Computed values

ωB97X-D3(BJ) gives gaseous TeMe(OtBu)⁻ (doublet, anion of: (tert-butoxo)(methyl)tellurium) a central atom–ligand distance d(Te–C) of 2.133 Å, a tellurium–oxygen distance of 2.467 Å and a ∠C–Te–O of 78 degrees.